First-principles data

When NiAs-type SnPt (space group P6_3/mmc, #194) is calculated with PET-OMat-S (machine-learned potential), the ΔEf is -0.58 eV atom⁻¹. In the lab, it shows a formation enthalpy of -117 kJ/mol (NiAs type, 298 K).
When CdHgSSe (space group P3m1) is calculated with GGA-PBE (remark: doubtful: it includes the strain energy of another functional's geometry), the ΔEf is -0.39 eV atom⁻¹.
When a (10-10)-oriented film of Ti2O (around 10 angstroms thick, outermost titanium swapped out for silver) is calculated with PW91, the work function φ is 3.67 eV.
When a neutral O interstitial in Se (space group P3121) (27-atom cell) is calculated with HSE06@PBE, the calculated largest eigenvalue gap in the neighborhood of the Fermi level is 1.094 eV and the calculated HOMO-LUMO gap is 1.094 eV. Experiment gives undoped Se (P3121) a band gap of 1.8 eV (298 K).
We ran PBE+D3(BJ) on an ultrathin sheet of monoclinic Sn2Hf2S3Se5 (space group Cm, #8) (N = 2 layers) and found that its hole conductivity effective mass (directional harmonic mean) is 0.343 m_e.
When a (001) film of Co2GaAs (about 9 Å thick (on the ordered crystal's own axes), with Pt for the outermost Co) is calculated with GGA-PBE (remark: doubtful), the electronic density of states near the Fermi level (within about 0.2 eV) is 0.654 states/eV per atom.
We ran r2SCAN+SOC on a Ga substitutional on Ge (next to 6 Co and 3 Ti) in trigonal Co3Ti3Ge2Si (space group P3, #143) (sublattice concentration 1/6) and found that its electronic density of states near the Fermi level (within about 0.4 eV) is 0.646 states/eV per atom.
We ran GGA-PBE on FeB-type NiY and found that its electronic density of states near the Fermi level (within about 0.2 eV) is 0.752 states/eV per atom.
We ran PBE+D3 on a neutral native S interstitial in rhombohedral Sn4S7Se (space group R3m, #160) (relative to the pure elements, supercell of 24 atoms) (remark: doubtful: it includes the strain energy of another functional's geometry) and found that its E_form is 0.89 eV.
We ran GGA-PBE on tetragonal NiCoFe(100) surface (space group I4mm, #107) (3.7 Å thin film) and found that its mean NN distance is 2.352 Å, its film thickness (nucleus to nucleus) is 2.385 Å and its smallest interatomic separation is 2.219 Å.
We ran optB88-vdW on the neutral O vacancy in orthorhombic Bi2O2S (space group Fmmm, #69) (relative to the pure elements, supercell of 25 atoms) (remark: doubtful: it includes the strain energy of another functional's geometry) and found that its E_form is 3.68 eV.
We ran SevenNet-l3i5 (machine-learned potential) on orthorhombic MoWGeSi3 (space group Amm2, #38) and found that its polycrystalline shear modulus in the Voigt-Reuss-Hill approximation is 92.68 GPa and its isotropic Young's modulus in the Voigt–Reuss–Hill (VRH) scheme is 243.0 GPa.
When a (0001)-oriented film of MgO (around 11 angstroms thick, outermost magnesium swapped out for nickel) is calculated with GGA-PBE, the mean NN distance is 2.034 Å, the vertical distance between the top and bottom atoms is 8.460 Å and the distance from a substituent to the closest unsubstituted atom of the slab is 2.034 Å.
We ran GGA-PBEsol on rhombohedral Ti2FeMnO6 (space group R3, #146) (remark: not the ground state) and found that its electronic density of states near the Fermi level (within about 0.4 eV) is 0.456 states/eV per atom, its spin polarization around the Fermi energy is -57.57 % and its highest spin moment of any atom is 3.799 Bohr magnetons.
When Co3Ni3P2As4 (space group Cm) is calculated with GGA-PBE, the electronic density of states near the Fermi level (within about 0.4 eV) is 0.467 states/eV per atom.
When trigonal AlGa2As2Sb(11-20) surface (space group P3m1, #156) (6.3 Å thin film) is calculated with GGA-PBE, the mean NN distance is 2.515 Å, the film thickness (nucleus to nucleus) is 4.980 Å and the smallest interatomic separation is 2.453 Å.
We ran r²SCAN on tetragonal Ni12Fe3Mn (space group P4/mmm, #123) and found that its cell spin magnetic moment is 21.37 Bohr magnetons and its highest spin moment of any atom is 3.519 Bohr magnetons.
We ran MS2 on cubic InSc3N4 (space group Pm-3m, #221) and found that its Debye characteristic temperature from elastic data is 754.7 K.
When tetragonal B2Te5(100) surface (space group I4/m, #87) (8.0 Å thin film) is calculated with GGA-PBE, the surface energy per unit area is 0.15 J/m2.
When a neutral Cd-on-As antisite (8-fold site) in rhombohedral Cd4RbAs3 (space group R-3m, #166) (relative to the pure elements, supercell of 32 atoms) is calculated with PET-OMAD-S (machine-learned potential), the E_form is 0.92 eV.
When an ultrathin sheet of rhombohedral Sb2Te3 (space group R-3m, #166) (N = 3 layers) is calculated with PBE+D3, the conduction band minimum below the vacuum level is 3.49 eV.
We ran GGA-PBEsol on PbSnSSe (space group R3m) and found that its polycrystalline shear modulus in the Voigt-Reuss-Hill approximation is 32.14 GPa, its isotropic Young's modulus in the Voigt–Reuss–Hill (VRH) scheme is 80.73 GPa, its elastic modulus C11 is 95.64 GPa, its elastic modulus C12 is 27.83 GPa, its elastic modulus C13 is 41.95 GPa and its elastic modulus C33 is 81.29 GPa.
We ran PW91 on beta-GaLiO2 (remark: doubtful: it includes the strain energy of another functional's geometry) and found that its ΔEf is -1.98 eV atom⁻¹.
We ran GGA-PBE on an ultrathin sheet of monoclinic TiHfSSe3 (space group Pm, #6) (number of layers: 1) (remark: doubtful) and found that its work function φ is 5.42 eV.